DFT results

The He_i defect in Nb3V2Si3 in P6_3/mcm was studied in r²SCAN, where its binding energy for single-He insertion equals -2.48 eV, its volume change on inserting one He atom equals 4.4 Å³ and its total magnetic moment of the cell with one extra He atom relative to the pristine cell equals 0.00 Bohr magnetons.
Within r²SCAN, the He_i defect in Zr3Cu4Si2 in P-62m is found to have a binding energy for single-He insertion of -3.34 eV, a volume change on inserting one He atom of 6.6 Å³ and a total magnetic moment of the cell with one extra He atom relative to the pristine cell of 0.00 Bohr magnetons.
Interstitial He in Ti2MoAl in P4/mmm was studied in r²SCAN, where its binding energy for single-He insertion equals -3.19 eV, its volume change on inserting one He atom equals 7.3 Å³ and its total magnetic moment of the cell with one extra He atom relative to the pristine cell equals 0.00 Bohr magnetons.
Within r²SCAN, interstitial He in Zr2Cu3Al10 in P4/mmm is found to have a binding energy for single-He insertion of -1.75 eV, a volume change on inserting one He atom of 6.2 Å³ and a total magnetic moment of the cell with one extra He atom relative to the pristine cell of 0.00 Bohr magnetons.
Within r²SCAN, the He_i defect in MgSiO3 in P-1 is found to have a binding energy for single-He insertion of -0.72 eV, a volume change on inserting one He atom of 15.1 Å³ and a total magnetic moment of the cell with one extra He atom relative to the pristine cell of 0.00 Bohr magnetons.
Within r²SCAN, interstitial He in CeTaC2 in C2/m is found to have a binding energy for single-He insertion of -2.21 eV, a volume change on inserting one He atom of 6.1 Å³ and a total magnetic moment of the cell with one extra He atom relative to the pristine cell of 0.00 Bohr magnetons.
Interstitial He in Y2Zr2Cu7Al4 in Cmm2 was studied in r²SCAN, where its binding energy for single-He insertion equals -1.35 eV, its volume change on inserting one He atom equals 3.9 Å³ and its total magnetic moment of the cell with one extra He atom relative to the pristine cell equals 0.00 Bohr magnetons.
Interstitial He in Nb4Ni7Al4 in P-43m was studied in r²SCAN, where its binding energy for single-He insertion equals -2.07 eV, its volume change on inserting one He atom equals 3.9 Å³ and its total magnetic moment of the cell with one extra He atom relative to the pristine cell equals 0.00 Bohr magnetons.
Within r²SCAN, interstitial He in Ti8N5 in P-4m2 is found to have a binding energy for single-He insertion of -3.14 eV, a volume change on inserting one He atom of 3.8 Å³ and a total magnetic moment of the cell with one extra He atom relative to the pristine cell of 0.00 Bohr magnetons.
Within r²SCAN, the He_i defect in Ti3Nb2Si3 in P6_3/mcm is found to have a binding energy for single-He insertion of -2.02 eV, a volume change on inserting one He atom of 3.8 Å³ and a total magnetic moment of the cell with one extra He atom relative to the pristine cell of 0.00 Bohr magnetons.
Interstitial He in C40 VSi2 in P6222 was studied in r²SCAN, where its binding energy for single-He insertion equals -5.05 eV, its volume change on inserting one He atom equals 10.9 Å³ and its total magnetic moment of the cell with one extra He atom relative to the pristine cell equals -1.49 Bohr magnetons.
Within r²SCAN, interstitial He in Ti3N4 in C2/c is found to have a binding energy for single-He insertion of -0.96 eV, a volume change on inserting one He atom of 3.2 Å³ and a total magnetic moment of the cell with one extra He atom relative to the pristine cell of 0.00 Bohr magnetons.